DFT results

Hg3Zn4Se3Te4 (R3m, No. 160); PBEsol; atomic volume: 28.3 Å3/atom